First-principles data

Compound & Symmetry & System & experimental value & Functional & Remark & Heat of formation [eV per atom] \\
\hline
LiIrTe$_2$ & R-3m, No. 166 & - & - & BEEF-vdW & - & -0.4 \\
Li$_2$CrO$_2$ & P-3m1, No. 164 & - & - & RPA@r²SCAN & not the ground state & -1.7 \\
Ga$_2$STe$_2$ & I4$_1$md, No. 109 & - & - & HSE & - & -0.5 \\
Sr5CaO6 & C2/m & - & - & MACE-MPA-0 (machine-learned potential) & - & -2.9 \\
ScWN$_3$ & Pmc2$_1$, No. 26 & - & - & r²SCAN & - & -1.1 \\
Sr$_4$Br$_7$Cl & Pm, No. 6 & - & - & WC & doubtful: it includes the strain energy of another functional's geometry & -2.3 \\
SrIrRhS$_6$ & P312, No. 149 & - & - & GGA-PBEsol & - & -0.6 \\
In$_5$P$_4$Sb & I-4, No. 82 & - & - & DFT-LDA & doubtful: it includes the strain energy of another functional's geometry & -0.2 \\
cubic NbHfK$_{2}$O$_{6}$ & Fm$\bar{3}$m & - & - & GGA-PBEsol & - & -2.6 \\
BaPt$_2$Cu$_2$ & I4/mmm, No. 139 & - & - & GGA-PBEsol & - & -0.2 \\
KNaS2O5 & P21/m & - & - & r²SCAN & - & -1.6 \\
InAl2PAs2 & I-4m2 & - & - & DFT-LDA & - & -0.4 \\
HfMoC$_2$ & P6$_3$/mmc, No. 194 & - & - & GGA-PBEsol & - & -0.6 \\
Sc$_2$AsS & P6$_3$/mmc, No. 194 & - & - & GGA-PBEsol & - & -1.7 \\
AuGaSe$_2$ & P-4m2, No. 115 & - & - & PBEsol+D3(BJ) & - & -0.2 \\
CaBeSe$_2$ & I-42d, No. 122 & - & - & rSCAN & doubtful: it includes the strain energy of another functional's geometry & -1.4 \\
SrPbSSe & P4/mmm, No. 123 & - & - & vdW-DF & - & -1.6 \\
Hf$_4$SbC$_2$As & P-6m2, No. 187 & - & - & GGA-PBEsol & - & -0.9 \\
AcLaTl$_2$S$_4$ & P2/m, No. 10 & - & - & SG4 & - & -1.4 \\
TiPtSi & F-43m & - & - & vdW-DF-cx & doubtful: it includes the strain energy of another functional's geometry & -0.9 \\
AuInSe2 & R-3m & - & - & DFT-LDA & - & -0.1 \\
SrCaNb$_2$N$_2$O$_4$ & I4mm, No. 107 & - & - & HSE & - & -2.3 \\
NaAg3HfSe4 & P-43m & - & - & GGA-PBEsol & - & -0.7 \\
TlInBi2S4 & R-3m & 1 + 1 superlattice & - & mBEEF & - & -0.4 \\
LiMg$_2$NTe & P4/mmm, No. 123 & - & - & optB88-vdW & - & -1.0 \\
Mg$_2$Pb$_2$SSe$_3$ & P3m1, No. 156 & - & - & GGA-PBEsol & - & -0.7 \\
CdSnGeO$_5$ & C2/c, No. 15 & - & - & MACE-MPA-0 (machine-learned potential) & - & -1.7 \\
LiTiRhSn & F-43m & - & - & RPA@r²SCAN & - & -0.7 \\
WTiRu6 & P-6m2 & - & - & HSE & - & -0.2 \\
niobium digermanide (NbGe$_2$) & I4/mmm, No. 139 & - & NbGe2 (P6222): formation enthalpy -20.8 kcal/mol (298 K) & HSE & - & -0.3 \\
In$_3$BiTa$_4$O$_{16}$ & P1, No. 1 & - & - & HSE & - & -2.4 \\
K$_2$CoO$_2$F & P-3m1, No. 164 & - & - & DFT-LDA & doubtful: it includes the strain energy of another functional's geometry & -1.9 \\